First-principles data

According to r²SCAN+D3(BJ), C6H4INO [P21] has a density of 2.335 g/cm³, a mean distance to the nearest neighbour of 1.229 Å, a lattice constant a of 7.802 Å, a lattice constant b of 4.041 Å, a lattice constant c of 11.19 Å and a β of the conventional cell of 110.1 °.

According to r2SCAN, PoSe3 [Im-3m] (under biaxial strain of +0.75% in the (001) plane) has a density of 7.074 g/cm³, a mean distance to the nearest neighbour of 2.943 Å, a shortest distance from Se to its first shell of neighbours of 2.943 Å, a longest distance from Se to its first shell of neighbours of 2.982 Å and a strain normal to the (001) plane of -0.589 %.

According to r2SCAN, CsTaI3 [P63/mmc] has a density of 5.912 g/cm³, a mean distance to the nearest neighbour of 3.091 Å, a lattice constant a of 8.886 Å, a lattice constant c of 5.705 Å and a mean distance from the I site to its 2 nearest neighbours of 2.917 Å.

At the r2SCAN level, SrTeWO6 [P3] shows a density of 6.033 g/cm³, a lattice constant a of 5.599 Å, a lattice constant c of 5.019 Å and a mean distance from the Sr site to its 6 nearest neighbours of 2.577 Å.

At the r2SCAN level, Zn2HfSiO6 [R3] shows a density of 7.116 g/cm³, a mean distance to the nearest neighbour of 1.868 Å, a lattice constant a of 5.059 Å, a lattice constant c of 27.38 Å and a mean distance from the Si site to its 6 nearest neighbours of 1.838 Å.

According to r2SCAN, TiNbNi2Cd2 [P-3m1] has a density of 8.669 g/cm³, a mean distance to the nearest neighbour of 2.615 Å, a lattice constant a of 4.493 Å, a lattice constant c of 5.292 Å and a mean distance from the Cd site to its 11 nearest neighbours of 2.779 Å.

According to r2SCAN, CoZnAl2 [Cmcm] has a density of 5.464 g/cm³, a mean distance to the nearest neighbour of 2.433 Å, a lattice constant a of 2.938 Å, a lattice constant b of 9.481 Å, a lattice constant c of 7.780 Å and a mean distance from the Zn site to its 13 nearest neighbours of 2.778 Å.

According to r²SCAN+rVV10, CSe2 [P42/mnm] (relaxed from P41212) has a density of 3.150 g/cm³, a mean distance to the nearest neighbour of 1.692 Å, a lattice constant a of 6.499 Å, a lattice constant c of 4.243 Å and a shortest distance from C to another atom of 1.692 Å.

At the r2SCAN level, B1 CdTe (under biaxial strain of +1.5% in the (110) plane) shows a density of 6.967 g/cm³, a mean distance to the nearest neighbour of 3.044 Å, a shortest distance from Cd to its first shell of neighbours of 3.044 Å, a longest distance from Cd to its first shell of neighbours of 3.088 Å and a strain normal to the (110) plane of -1.405 %. As measured, unstrained CdTe (phase not stated) has a density of 5.87 g/cm³ (4 K).

According to r²SCAN+rVV10, W2MoSe2Te4 [P3m1] has a density of 8.440 g/cm³, a mean distance to the nearest neighbour of 2.664 Å, a lattice constant a of 3.462 Å, a lattice constant c of 21.46 Å and a mean distance from the W site to its 6 nearest neighbours of 2.713 Å.

According to PBEsol, EuMnAlIn2 [P4/mmm] has a density of 6.808 g/cm³, a mean distance to the nearest neighbour of 2.593 Å, a lattice constant a of 4.935 Å, a lattice constant c of 4.642 Å and a mean distance from the Eu site to its 12 nearest neighbours of 3.422 Å.

According to HSE06, BaSrLa2N2O2 [R3m] (R3m order with 10% unlike pairs) has a density of 6.009 g/cm³, a mean distance to the nearest neighbour of 2.503 Å, a lattice constant a of 3.768 Å and a lattice constant c of 75.88 Å.